Computed values

We ran optB88-vdW//r²SCAN+rVV10 on the reaction BuSH → SBu* + H* (by S-H scission, opening one of the surface's Si-Si bonds; BuSH = butanethiol) on H-terminated Si(100)-(2×1), one H per surface dimer atom (surface cell area 1.18 nm²) (remark: not checked against measurements) and found that its reaction energy with the products still adsorbed, referenced to the separated reactants is -1.01 eV. We ran r²SCAN+rVV10//rev-vdW-DF2 on CH3CH2CH2C(a) → CH3CH2CHC(a) + H(a) on the Rh(211) facet (remark: not checked against measurements; the slab's lower magnetic state isn't used) and found that its ΔE of reaction with adsorbates at infinite separation is -0.16 eV. We ran optB88-vdW//rev-vdW-DF2 on the reaction CHCC* → CCC* + H* on Al-terminated θ-CuAl2(001) (remark: not checked against measurements; the surface itself rearranges) and found that its ΔE of reaction with adsorbates at infinite separation is 0.85 eV. We ran r²SCAN+rVV10 on the reaction O-H* + MoCl5 → O-MoCl4* + HCl at a full inhibitor layer of ethanol (bound by EtOH + OH* → C2H5O* + H2O; 5.4 per nm²), less one molecule per cell, on a-Al2O3 (7.2 OH/nm²) (surface cell area 1.11 nm²) (remark: not checked against measurements; one patch of a glass that a learned potential made; the slab has a lower form) and found that its reaction energy from the separated reactants to the separated products is -0.55 eV. When the reaction Mg(C5H5)2(g) → MgC5H5* + C5H5* (dissociative adsorption; MgC5H5 goes to the Ga atom and C5H5 to the N atom) at two top atoms that surface each other across a trough (bare Ga and bare N) on clean GaN(11-20) surface (1.14 nm² supercell) is calculated with r²SCAN+rVV10 (remark: not checked against measurements; one fragment hasn't reached its own site), the product energy referenced to the separated reactants is -0.60 eV. We ran ωB97M-V//r²SCAN+rVV10 on the etch step *HfF4 + HCl(g) → *HfF4-Cl + H (on 1 O) (HCl splitting its H-Cl bond) on amorphous HfO2 with 6.7×10¹⁴ F atoms/cm² (initial first coordination shell of one Hf: O at 1.96, 2.03, 2.03 Å and F at 2.16, 2.18, 2.25, 2.43 Å, in-plane cell area 1.19 nm²) (remark: not checked against measurements; one patch of a glass that a learned potential made; one site of one small amorphous model; other bonds change too; the product isn't quite the equation's; the surface is metastable, as it has a lower form) and found that its energy of reaction, separated reactants to product is -1.17 eV. We ran HSE06-D3(BJ)//r²SCAN+rVV10 on the reaction GeCl2(g) → GeCl2* (addition to dangling bonds; the Ge atom bridges the two sites) at neighbouring atoms of two dimers in one row (bare Ge and bare Ge) on clean Ge(001) 2×1 (2.56 nm² supercell) (remark: not checked against measurements) and found that its product energy referenced to the separated reactants is -1.66 eV. We ran HSE06-D3(BJ)//r²SCAN+rVV10 on the reaction C6H11* + H2 → C6H12 + H* at a full inhibitor layer of 3-hexyne (bound by hexyne + H* → C6H11*; 2.8 per nm²) on Cu2O(100) with 5.6 bridging OH per nm² (a model of copper's native oxide) (1.43 nm² cell) (remark: r2SCAN+rVV10 missed its lab check on layers' densities and losses) and found that its reaction energy from the separated reactants to the separated products is -0.17 eV. When CH3C(CH2)O(a) → CH3C(CH)O(a) + H(a) on the Mo(110) facet is calculated with rev-vdW-DF2 (remark: not checked against measurements), the ΔE of reaction with adsorbates at infinite separation is -0.43 eV. We ran HSE06-D3(BJ)//r²SCAN+rVV10 on the reaction O-H* + RuO4 → O-RuO3(OH)* at a full inhibitor layer of acetic acid (bound by AcOH + OH* → C2H3O2* + H2O; 3.4 per nm²) on a-SiO2 (4.1 OH/nm²) (surface cell area 1.45 nm²) (remark: not checked against measurements; its electronic state is in doubt; one patch of a glass that a learned potential made; the slab has a lower form) and found that its reaction energy with the products still adsorbed, referenced to the separated reactants is 1.40 eV. We ran optB88-vdW//rev-vdW-DF2 on the reaction CH2NC* → CH2* + CN* on Cu(111) (remark: not checked against measurements) and found that its ΔE of reaction with adsorbates at infinite separation is 0.32 eV. When decomposition of surface-bound CH3C(CH)OH to CH3C(C)OH* and H* on Ru/Si-terminated CsCl-type RuSi (110) is calculated with RPBE//rev-vdW-DF2 (remark: not checked against measurements), the ΔE of reaction with adsorbates at infinite separation is -0.12 eV.